First-principles data

According to PET-OMat-S (machine-learned potential), the Al_Ge defect (next to 1 Au, 3 Pt and 6 Zn) in platinum gold zinc germanide PtAuZn2Ge2 (space group R3m, no. 160) (1 in 8) has a substitution energy of -0.69 eV.

At the DFT (LDA) level, a 2D sheet of molybdenum rhenium sulfide MoReS4 (space group C2/m, no. 12) (1 layer) shows a work function of 4.75 eV.

According to WC, Ni20B6Sn3 (space group Fm-3m, no. 225) (remark: doubtful: the moment doesn't fit the electron count, so bands are partly filled on this k-mesh) has a largest spin moment on one atom of 0.029 μB.

According to DFT (PBEsol), K4Br3Cl (space group Im-3m) has a volume of 29.2 Å³/atom.

At the DFT (PBEsol) level, a 2D sheet of In2GaSb3Te9 shows a formation energy of -0.13 eV/atom.

At the DFT (PBEsol) level, the ordered InP0.5As0.5(110) surface (space group I-42d, no. 122) (8.6 Å film) shows an electron affinity of 4.06 eV.

At the DFT (PBEsol) level, the C_N defect in titanium molybdenum nitride TiMoN2 (space group P-3m1, no. 164) (1 in 18) shows a lattice constant a of 2.837 Å, a lattice constant c of 5.524 Å, a mean distance from the doped site to its 6 nearest neighbours of 2.144 Å and a change in volume per atom of 0.438 %.

According to DFT (LDA), the (110) surface plane of MnFe intermetallic (space group Pm-3m, no. 221) (7.8 Å film) (remark: doubtful) has a mean distance to the nearest neighbour of 2.381 Å, a distance between the film's outermost nuclei of 6.343 Å and a shortest distance between two atoms of 2.368 Å.

According to DFT (PBEsol), the Ga_Sn defect in beta-tin nitride (1 in 12) (remark: doubtful) has a net spin moment of the cell of 0.099 μB and a largest spin moment on one atom of 0.014 μB.

At the PET-OMAD-S (machine-learned potential) level, Al3Ga2AsSb4 (space group Cm, no. 8) shows a bulk modulus of 52 GPa.

According to DFT (LDA), the (11-20) surface of SrCdSnH2 (space group P3m1) (9.5 Å film) (remark: doubtful: it includes the strain energy of another functional's geometry) has a surface energy of 0.71 J/m2.

At the DFT (PBEsol) level, the cadmium zinc telluride Cd2ZnTe3 (space group Imm2, no. 44) shows a volume of 32.0 Å³/atom.